DFT results

crystal; space group; system; observed; theory; remark; result
Sr₂Sb₂Te; -; (101) thin film, thickness ≈ 12 Å, indices referred to the ordered cell, Bi substituted for the outermost Sb; -; HSE06 hybrid DFT; -; calculated band gap 0.52 eV
ordered Sn₀.₅Si₁.₅S₃; R3; -; -; HSE06 hybrid DFT; -; hole mass (harmonic mean over directions) 0.695 m_e
(112̄0)-oriented Rh₄Co surface; R3̄m; 4.0 Å thick layer; -; PET-OMat-S (machine-learned potential); -; surface energy 2.29 J/m²
(001)-oriented tetragonal barium tungsten oxide surface; -; 12.5 Å thick layer; -; r2SCAN meta-GGA; -; electron affinity 2.21 eV
SrPd₂Ga; P6₃/mmc; neutral missing Sr atom, simulation box of 32 atoms; -; HSE06 hybrid DFT; -; density of states within about 0.4 eV of the Fermi level 0.368 states/eV per atom
Cd₂GePbAs₄; Fmm2; -; -; r2SCAN meta-GGA; -; density of states within about 0.4 eV of the Fermi level 0.209 states/eV per atom
Ti₃MoCu₂; P4/mmm; -; -; r2SCAN meta-GGA; -; "lattice constant a 3.166 Å; lattice constant c 8.859 Å; density 6.854 g/cm³; mean distance to the nearest neighbour 2.657 Å; shortest distance between two atoms 2.641 Å"
TaNb3Co4; Pm; -; -; r2SCAN meta-GGA; -; "density of states within about 0.4 eV of the Fermi level 0.670 states/eV per atom; energy of mixing from TaCo and NbCo in the Cmcm structure 0.310 meV/atom"
(100)-oriented NbRhPtCu surface; I4̄m2; 5.9 Å thick layer; -; vdW-DF3-opt1; -; work function 4.89 eV
L12 AuCu3; Pm-3m; (311) surface, 6.7 Å film; -; WC; -; density of states within about 0.2 eV of the Fermi level 0.286 states/eV per atom
La₃Rh₂In₃; P31m; Hg at the In position, 1 out of 9; -; PET-OMAD-S (machine-learned potential); -; substitution energy -0.20 eV
(101)-oriented Au₄Cu surface; I4/mmm; 8.5 Å thick layer; Cu0.2Au0.8 (alloy): mean surface energy = 1.14 J/m² (1123 K); MACE-MPA-0 (machine-learned potential); -; surface energy 0.95 J/m²
PdNi₃Ga₃Al; R3; neutral C interstitial defect, pure-element reservoirs, 32-atom supercell; -; HSE06 hybrid DFT; doubtful: it includes the strain energy of another functional's geometry; formation energy 3.01 eV
Pt2Al3; P-3m1; In substituting for Pt, 3.57% In; -; GGA-PBEsol; -; density of states within about 0.4 eV of the Fermi level 0.169 states/eV per atom
ScMoC₂; -; (112̄0) thin film, thickness ≈ 8 Å, indices referred to the ordered cell, Y substituted for the outermost Sc; -; GGA-PBEsol; -; "density of states within about 0.2 eV of the Fermi level 0.455 states/eV per atom; spin polarisation near the Fermi level -3.02 %; largest spin moment on one atom 0.245 μB"
(112̄0)-oriented Ir₃Co surface; R3̄m; 6.7 Å thick layer; -; BEEF-vdW; -; "density of states within about 0.2 eV of the Fermi level 1.345 states/eV per atom; spin polarisation near the Fermi level -9.72 %; largest spin moment on one atom 1.829 μB"